Simulation summary

a-Nb0.5Ta0.5O2.5; r2SCAN+rVV10 (remark: a learned potential made the glass); E-modulus 83.5 GPa; mean cationic coordination number ⟨CN⟩ 5.69; average bond length d_avg 1.958 angstrom; energy of formation ΔE_f -2.93 eV per atom
amorphous Si93N7 at 2.336 g/cm³; r2SCAN+rVV10 (remark: a learned potential made the glass); E-modulus 121 GPa; average bond length d_avg 2.302 angstrom; energy of formation ΔE_f 0.142 eV per atom; pressure (p) -0.60 GPa
amorphous boron-nitrogen-hydrogen (45 at.% B, 40 at.% N and 15 at.% H, ρ = 2.668 g/cm³); r2SCAN+rVV10 (remark: a learned potential made the glass); E-modulus 351 GPa; mean number of nearest neighbours 3.66; average bond length d_avg 1.539 angstrom; energy of formation ΔE_f -0.718 eV per atom; pressure (p) 6.4 GPa
a-B0.42C0.34N0.24 (ρ = 2.970 g/cm³); r2SCAN+rVV10 (remark: a learned potential made the glass); E-modulus 509 GPa; mean number of nearest neighbours 3.81; average bond length d_avg 1.561 angstrom; energy of formation ΔE_f -0.155 eV per atom; pressure (p) 10 GPa
a-B0.55C0.28N0.17 (ρ = 2.530 g/cm³); r2SCAN+rVV10 (remark: a learned potential made the glass); E-modulus 324 GPa; mean number of nearest neighbours 3.72; average bond length d_avg 1.582 angstrom; energy of formation ΔE_f -0.114 eV per atom; pressure (p) 2.1 GPa
amorphous N50Si43O7 at 2.838 g/cm³; r2SCAN+rVV10 (remark: a learned potential made the glass); E-modulus 233 GPa; average bond length d_avg 1.761 angstrom; energy of formation ΔE_f -1.24 eV per atom; pressure (p) -6.2 GPa
amorphous boron-nitrogen-hydrogen (37 at.% B, 31 at.% N and 32 at.% H, ρ = 2.618 g/cm³); r2SCAN+rVV10 (remark: a learned potential made the glass); E-modulus 373 GPa; mean number of nearest neighbours 3.94; average bond length d_avg 1.555 angstrom; energy of formation ΔE_f -0.491 eV per atom; pressure (p) 22 GPa
amorphous Si58N42 at 2.717 g/cm³; r2SCAN+rVV10 (remark: a learned potential made the glass); E-modulus 193 GPa; mean number of nearest neighbours 3.58; average bond length d_avg 1.935 angstrom; energy of formation ΔE_f -0.661 eV per atom; pressure (p) -2.5 GPa
amorphous boron-carbon-nitrogen-hydrogen (18 at.% B, 16 at.% C, 18 at.% N and 48 at.% H, ρ = 2.322 g/cm³); r2SCAN+rVV10 (remark: a learned potential made the glass); E-modulus 253 GPa; mean number of nearest neighbours 3.77; average bond length d_avg 1.518 angstrom; energy of formation ΔE_f -0.161 eV per atom; pressure (p) 31 GPa
a-B0.05C0.9N0.05 (ρ = 3.127 g/cm³); r2SCAN+rVV10 (remark: a learned potential made the glass); E-modulus 689 GPa; mean number of nearest neighbours 3.66; average bond length d_avg 1.520 angstrom; energy of formation ΔE_f 0.557 eV per atom; pressure (p) 12 GPa
amorphous silicon-carbon-hydrogen (5 at.% Si, 87 at.% C and 8 at.% H, ρ = 2.998 g/cm³); r2SCAN+rVV10 (remark: a learned potential made the glass); E-modulus 541 GPa; mean number of nearest neighbours 3.75; average bond length d_avg 1.568 angstrom; energy of formation ΔE_f 0.550 eV per atom; pressure (p) 13 GPa
amorphous C29B27N23H21 at 2.396 g/cm³; r2SCAN+rVV10 (remark: a learned potential made the glass); E-modulus 247 GPa; mean number of nearest neighbours 3.38; average bond length d_avg 1.492 angstrom; energy of formation ΔE_f -0.244 eV per atom; pressure (p) 9.8 GPa